{"compound": "R-3m NaInSe2(10-14) on Fm-3m Na2S(111)", "method": "r²SCAN+rVV10 with HSE06 band edges", "VBO (NaInSe2 − Na2S) [eV]": -0.23, "CBO (NaInSe2 − Na2S) [eV]": -2.03}
{"compound": "Ge/Al0.8125Ga0.1875As on Ge(110)", "method": "HSE06 with spin–orbit coupling", "VBO (Ge − Al0.8125Ga0.1875As) [eV]": 1.131, "calculated bandgap of Ge [eV]": 0.716, "calculated bandgap of Al0.8125Ga0.1875As [eV]": 1.959}
{"compound": "MgS/Al0.0625Ga0.9375As on Ge(110)", "method": "HSE06 with spin–orbit coupling", "VBO (MgS − Al0.0625Ga0.9375As) [eV]": -2.681, "calculated bandgap of MgS [eV]": 4.534, "calculated bandgap of Al0.0625Ga0.9375As [eV]": 1.378}
{"compound": "Sb in place of Ge or Si at the interface of Ge on Si(001)", "system": "1.69×10¹⁴ per cm²", "method": "HSE06", "total energy with the impurity replacing Si in the interior of Si minus that with it at the main interface site [eV]": -0.03, "solute energy relative to the main interface site (Si site, third atomic layer on the Si side) [eV]": 0.00, "relative energy when substituting for Si in the first Si atomic layer (main interface site = 0) [eV]": 0.03, "total energy with the impurity replacing Ge in the interior of Ge minus that with it at the main interface site [eV]": 0.15}
{"compound": "Fm-3m CeO2(110) grown on Pm-3m SrTiO3(110)", "method": "r²SCAN+rVV10", "work per unit area to separate the interface into two free surfaces [J m-2]": 1.27, "shortest film–substrate distance [Å]": 2.27, "interfacial dipole [eV]": -1.03}
{"compound": "Pm-3m Na3OCl(100) grown on Pm-3m SrTiO3(100)", "method": "r²SCAN+rVV10", "work per unit area to separate the interface into two free surfaces [J m-2]": 1.86, "shortest film–substrate distance [Å]": 1.86, "interfacial dipole [eV]": -2.62}
{"compound": "Pd3Co deposited on amorphous ZrO2", "method": "r²SCAN with HSE06 band edges", "remark": "a learned potential made the glass; doubtful", "hole injection barrier [eV]": 3.105}
{"compound": "CoSi2/AlGaSb2(110) Schottky junction", "method": "r²SCAN with HSE06 band edges", "remark": "this method failed a lab check: a barrier's change between two contacts on one III–V crystal; this method failed a lab check: a barrier's change between two nitrides or other such compounds on Si or Ge", "electron injection barrier [eV]": 0.43, "hole injection barrier [eV]": 0.42}
{"compound": "interface between Cu(111) and rock salt-type CaO(110)", "method": "r²SCAN+rVV10 with HSE06 band edges", "electron injection barrier [eV]": 2.20}
{"compound": "C2/c Ta2O5(100) on R-3 CaSnO3(0001)", "method": "r²SCAN+rVV10 with HSE06 band edges", "VBO (Ta2O5 − CaSnO3) [eV]": -0.70, "CBO (Ta2O5 − CaSnO3) [eV]": -0.82}
{"compound": "Al3Zn deposited on amorphous ZrO2", "method": "r2SCAN", "remark": "a learned potential made the glass; this method failed a lab check: effective work function on HfO₂", "metal gate effective work function [eV]": 3.686}
{"compound": "P63/mmc La(0001) on Pbcn CaB2O4(001)", "method": "r²SCAN+rVV10", "shortest film–substrate distance [Å]": 2.51, "interfacial dipole [eV]": 1.56}